Computed values

Calculations on the Ti (0001)/rock salt-structured MgO (001) interface with r2SCAN+rVV10 yield an interfacial distance of 2.18 angstrom.

Calculations on tetragonal Bi₂O₂Te (103) on cubic AlAs (110) with r2SCAN+rVV10 with HSE06 band edges yield a valence band offset (Bi₂O₂Te relative to AlAs) of 0.398 eV and a conduction band offset (Bi₂O₂Te relative to AlAs) of -1.38 eV.

With r2SCAN+rVV10, we obtain for the fcc Pt (111)/hcp Os (0001) interface an ideal work of separation of 5.48 J/m^2, a shortest film–substrate distance of 2.73 angstrom and a contact potential difference Φ(Pt) − Φ(Os) of 0.378 eV.

Calculations on rhombohedral Ba₃Nb₂O₈ (011̄2) on tetragonal ThOS (001) with r2SCAN+rVV10 with HSE06 band edges yield a valence band offset (Ba₃Nb₂O₈ relative to ThOS) of -2.16 eV and a conduction band offset (Ba₃Nb₂O₈ relative to ThOS) of 2.18 eV.

With r2SCAN+rVV10, we obtain for I-42m Cu2CdGeSe4(001) on P4/nmm Bi2OS2(001) an ideal work of separation of 0.535 J/m^2, a shortest film–substrate distance of 2.28 angstrom and an interface dipole (ID) of 0.563 eV.

Calculations on P6/mmm AlB2(10-12) on P212121 As2O5(100) with r2SCAN+rVV10 yield a shortest film–substrate distance of 1.49 angstrom and an interface dipole (ID) of -2.23 eV.

Calculations on Sr₂PdO₃ in Immm, no. 71 with HSE06 yield a computed Eg (direct) of 2.29 eV.

Calculations on P4/nmm CuMnAs(100) on P21/c Ba2Bi2O5(100) with r2SCAN+rVV10 yield a shortest film–substrate distance of 1.91 angstrom and an interface dipole (ID) of 1.09 eV.